DFT results

a-Ga-Zn-O (cation ratio Ga:Zn = 1:1), O atom (bonded to 1 Ga and 2 Zn; 2.88 Å from the defect) at an O vacancy holding two H (charge 0; as two H on metals; the missing O was bonded to 2 Ga and 2 Zn; nearest metals Ga at 1.9 Å, Zn at 2.3 Å, Zn at 2.7 Å, Zn at 3.0 Å and Ga at 3.0 Å); LAK on r2SCAN geometries (remark: such values missed their lab check; a learned potential made the glass); C_Q (e²qQ/h) of ¹⁷O: 4.18 MHz
amorphous phase of InGaZnO4 (3 K/ps quench), O atom (bonded to 1 In and 3 Zn; 3.43 Å from the defect) at interstitial H (charge -1; as a hydroxyl; nearest metals Zn at 2.3 Å, Zn at 2.6 Å, Zn at 2.6 Å, In at 2.7 Å and Zn at 2.9 Å); r²SCAN (remark: such values missed their lab check; a learned potential made the glass; metals trap two of the electrons, and in HSE06 such forms are almost never as stable as charge +1; includes a lasting rearrangement of the glass); C_Q (e²qQ/h) of ¹⁷O: 3.22 MHz; asymmetry parameter of the nuclear quadrupole interaction: 0.57
a-In-Ga-O (cation ratio In:Ga = 1:1), O atom (bonded to 4 In; 3.83 Å from the defect) at an O vacancy holding one H (charge -1; as H on metal; the missing O was bonded to 2 In and 1 Ga; nearest metals In at 1.8 Å, In at 2.1 Å, Ga at 2.1 Å, In at 3.7 Å and Ga at 3.7 Å); r²SCAN (remark: such values missed their lab check; a learned potential made the glass; metals trap two of the electrons, and in HSE06 such forms are almost never as stable as charge +1); C_Q (e²qQ/h) of ¹⁷O: -2.75 MHz; asymmetry parameter of the nuclear quadrupole interaction: 0.89
a-In–Ga–Zn–O with cation ratio In:Ga:Zn = 4:1:1, O atom (bonded to 2 In, 1 Ga and 1 Zn; 3.04 Å from the defect) at an O vacancy holding one H (charge -1; as H on metal; the missing O was bonded to 2 In, 1 Ga and 1 Zn; nearest metals Zn at 1.8 Å, In at 1.8 Å, Zn at 2.5 Å, In at 2.7 Å and In at 3.5 Å); LAK on r2SCAN geometries (remark: such values missed their lab check; a learned potential made the glass; it may ionize in a larger cell; metals trap two of the electrons, and in HSE06 such forms are almost never as stable as charge +1); C_Q (e²qQ/h) of ¹⁷O: 2.10 MHz
a-In–Ga–Zn–O with cation ratio In:Ga:Zn = 1:4:1, O atom (bonded to 1 In, 2 Ga and 1 Zn; 3.16 Å from the defect) at an O vacancy (charge +2; the missing O was bonded to 2 In and 1 Ga; nearest metals Ga at 2.2 Å, In at 2.5 Å, In at 2.6 Å, Ga at 3.1 Å and In at 3.4 Å); r²SCAN (remark: such values missed their lab check; a learned potential made the glass; the sign means little, as η is near 1); C_Q (e²qQ/h) of ¹⁷O: -2.59 MHz; asymmetry parameter of the nuclear quadrupole interaction: 0.94
a-In-Zn-O (cation ratio In:Zn = 1:3), O atom (bonded to 2 In and 2 Zn; 3.15 Å from the defect) at interstitial H (charge -1; as H on metal; nearest metals Zn at 1.7 Å, Zn at 1.7 Å, In at 2.6 Å, Zn at 2.8 Å and Zn at 3.0 Å); LAK on r2SCAN geometries (remark: such values missed their lab check; a learned potential made the glass; usually not the lowest form at this charge; includes a lasting rearrangement of the glass); C_Q (e²qQ/h) of ¹⁷O: 1.51 MHz
a-In-Ga-O (cation ratio In:Ga = 3:1), O atom (bonded to 4 In at 2.09 to 2.31 Å) (the higher in coupling of 2 such), defect-free, quenched sample 1; HSE06 on r2SCAN geometries (remark: such values missed their lab check; a learned potential made the glass; the sign means little, as η is near 1); C_Q (e²qQ/h) of ¹⁷O: 2.36 MHz
a-In–Ga–Zn–O with cation ratio In:Ga:Zn = 1:3:2, O atom (bonded to 2 Ga at 1.81 to 1.82 Å), defect-free, quenched sample 5; LAK on r2SCAN geometries (remark: such values missed their lab check; a learned potential made the glass; the sign means little, as η is near 1); C_Q (e²qQ/h) of ¹⁷O: -4.82 MHz
a-In–Ga–Zn–O with cation ratio In:Ga:Zn = 2:2:1, O atom (bonded to 2 In and 1 Ga; to 3 In and 1 Ga without the defect; 3.72 Å from the defect) at interstitial H (charge +1; as a hydroxyl; nearest metals In at 2.3 Å, Ga at 2.6 Å, In at 2.6 Å, In at 2.7 Å and Ga at 2.9 Å); HSE06 on r2SCAN geometries (remark: such values missed their lab check; a learned potential made the glass); C_Q (e²qQ/h) of ¹⁷O: 5.39 MHz
a-In–Ga–Zn–O with cation ratio In:Ga:Zn = 4:2:3, O atom (bonded to 1 In, 2 Ga and 1 Zn; 2.98 Å from the defect) at an O vacancy holding one H (charge -1; as H on metal; the missing O was bonded to 2 In and 1 Ga; nearest metals Ga at 1.7 Å, In at 2.1 Å, Zn at 2.7 Å, In at 3.4 Å and Zn at 3.5 Å); r²SCAN (remark: such values missed their lab check; a learned potential made the glass; it may ionize in a larger cell; metals trap two of the electrons, and in HSE06 such forms are almost never as stable as charge +1; includes a lasting rearrangement of the glass); C_Q (e²qQ/h) of ¹⁷O: -2.08 MHz; asymmetry parameter of the nuclear quadrupole interaction: 0.72
a-In–Ga–Zn–O with cation ratio In:Ga:Zn = 3:1:2, O atom (neighbours Ga at 1.87 Å (which has 4 O), Zn at 2.19 Å (4 O), In at 2.31 Å (5 O), In at 2.35 Å (5 O); 2.79 Å from the defect) at an O vacancy (charge +2; the missing O was bonded to 3 In and 1 Zn; nearest metals In at 2.4 Å, In at 2.4 Å, In at 2.4 Å, Zn at 2.9 Å and In at 3.2 Å); HSE06 on r2SCAN geometries (remark: such values missed their lab check; a learned potential made the glass; the sign means little, as η is near 1); C_Q (e²qQ/h) of ¹⁷O: 3.96 MHz; asymmetry parameter of the nuclear quadrupole interaction: 0.98
amorphous In-Ga-Zn oxide (In:Ga:Zn = 1:3:6), O atom (bonded to 1 Ga and 2 Zn; 3.84 Å from the defect) at an O vacancy (charge +2; the missing O was bonded to 1 Ga and 2 Zn; nearest metals Zn at 1.9 Å, Ga at 2.4 Å, Zn at 2.5 Å, Ga at 2.8 Å and Zn at 3.6 Å); LAK on r2SCAN geometries (remark: such values missed their lab check; a learned potential made the glass); C_Q (e²qQ/h) of ¹⁷O: 4.24 MHz
amorphous In-Ga-Zn oxide (In:Ga:Zn = 1:2:1), O atom (bonded to 1 In, 1 Ga and 2 Zn; 3.50 Å from the defect) at an O vacancy (charge +2; the missing O was bonded to 2 Ga and 1 Zn; nearest metals Zn at 2.2 Å, Ga at 2.3 Å, Ga at 2.6 Å, Zn at 3.3 Å and Zn at 3.5 Å); LAK on r2SCAN geometries (remark: such values missed their lab check; a learned potential made the glass; the sign means little, as η is near 1); C_Q (e²qQ/h) of ¹⁷O: -1.87 MHz
a-In-Ga-O (cation ratio In:Ga = 1:5), O atom (bonded to 3 Ga; 3.08 Å from the defect) at an O vacancy (charge +2; the missing O was bonded to 3 Ga; nearest metals Ga at 2.1 Å, Ga at 2.6 Å, Ga at 2.7 Å, Ga at 3.1 Å and Ga at 3.4 Å); LAK on r2SCAN geometries (remark: such values missed their lab check; a learned potential made the glass; includes a lasting rearrangement of the glass); C_Q (e²qQ/h) of ¹⁷O: 3.33 MHz
amorphous Ga2O3 (a-Ga2O3), O atom (bonded to 3 Ga at 1.85 to 1.88 Å), defect-free, quenched sample 3; r²SCAN (remark: such values missed their lab check; a learned potential made the glass); C_Q (e²qQ/h) of ¹⁷O: 5.82 MHz; asymmetry parameter of the nuclear quadrupole interaction: 0.38
amorphous In-Ga-Zn oxide (In:Ga:Zn = 2:1:1), O atom (bonded to 1 In, 1 Ga and 1 Zn; 3.24 Å from the defect) at an O vacancy (charge +2; the missing O was bonded to 1 In and 2 Ga; nearest metals Ga at 2.3 Å, In at 2.5 Å, Ga at 2.6 Å, In at 3.1 Å and In at 3.6 Å); LAK on r2SCAN geometries (remark: such values missed their lab check; a learned potential made the glass); C_Q (e²qQ/h) of ¹⁷O: 4.39 MHz
a-In–Ga–Zn–O with cation ratio In:Ga:Zn = 2:1:2, O atom (bonded to 2 In and 1 Zn at 1.88 to 2.15 Å), defect-free, quenched sample 1; r2SCAN with semicore states (remark: such values missed their lab check; a learned potential made the glass); C_Q (e²qQ/h) of ¹⁷O: 5.72 MHz
amorphous In-Ga-Zn oxide (In:Ga:Zn = 5:1:6), O atom (bonded to 3 In and 1 Zn; 2.93 Å from the defect) at interstitial H (charge -1; as H on metal; nearest metals Zn at 1.7 Å, Zn at 1.8 Å, In at 2.6 Å, In at 2.9 Å and Ga at 3.0 Å); r²SCAN (remark: such values missed their lab check; a learned potential made the glass; usually not the lowest form at this charge); C_Q (e²qQ/h) of ¹⁷O: 4.22 MHz; asymmetry parameter of the nuclear quadrupole interaction: 0.61
amorphous In-Ga-Zn oxide (In:Ga:Zn = 1:1:2), O atom (bonded to 2 In, 1 Ga and 2 Zn at 2.05 to 2.32 Å), defect-free, quenched sample 6; HSE06 on r2SCAN geometries (remark: such values missed their lab check; a learned potential made the glass); C_Q (e²qQ/h) of ¹⁷O: 2.66 MHz
amorphous In-Zn oxide (In:Zn = 5:1), O atom (bonded to 2 In and 1 Zn; to 3 In and 1 Zn without the defect; 1.77 Å from the defect) at an O vacancy (charge +2; the missing O was bonded to 2 In and 1 Zn; nearest metals In at 1.9 Å, Zn at 2.0 Å, In at 2.2 Å, In at 3.0 Å and In at 3.2 Å); LAK on r2SCAN geometries (remark: such values missed their lab check; a learned potential made the glass; the structure isn't a minimum in HSE06); C_Q (e²qQ/h) of ¹⁷O: -4.00 MHz
a-In–Ga–Zn–O with cation ratio In:Ga:Zn = 5:1:3, O atom (bonded to 1 Ga and 2 Zn; 3.67 Å from the defect) at an O vacancy (charge 0; the missing O was bonded to 2 In and 2 Zn; nearest metals Zn at 1.7 Å, Zn at 1.8 Å, In at 2.4 Å, In at 2.7 Å and Zn at 2.7 Å); r²SCAN (remark: such values missed their lab check; a learned potential made the glass); C_Q (e²qQ/h) of ¹⁷O: 4.36 MHz; asymmetry parameter of the nuclear quadrupole interaction: 0.83
a-In–Ga–Zn–O with cation ratio In:Ga:Zn = 3:1:1, O atom (bonded to 3 In at 2.01 to 2.15 Å), defect-free, quenched sample 4; r²SCAN (remark: such values missed their lab check; a learned potential made the glass); C_Q (e²qQ/h) of ¹⁷O: 5.70 MHz; asymmetry parameter of the nuclear quadrupole interaction: 0.57
a-In–Ga–Zn–O with cation ratio In:Ga:Zn = 2:1:3, O atom (bonded to 1 In and 3 Zn; 3.40 Å from the defect) at interstitial H (charge -1; as a hydroxyl; nearest metals Zn at 2.3 Å, Zn at 2.4 Å, Zn at 2.5 Å, In at 2.5 Å and Zn at 2.7 Å); r²SCAN (remark: such values missed their lab check; a learned potential made the glass; it may ionize in a larger cell; metals trap two of the electrons, and in HSE06 such forms are almost never as stable as charge +1; includes a lasting rearrangement of the glass); C_Q (e²qQ/h) of ¹⁷O: 3.56 MHz; asymmetry parameter of the nuclear quadrupole interaction: 0.65